Calculated properties

Crystal, Symmetry, System, Method, Remark, Isotropic ⁶⁹Ga hyperfine coupling a [MHz], Axial ⁶⁹Ga hyperfine coupling b (A∥ = a + 2b) [MHz]
wurtzite GaN, P63mc, "B on Ga's site next to interstitial N, charge 0, spin 1/2, about Cs symmetry, nucleus: Ga with 4 N at 1.94 to 1.97 Å, 4.28 Å from the atom with the most spin, mean of 2 alike", PBEsol on HSE06 geometries, the isotropic part lacks core polarization, 20.7, 1.99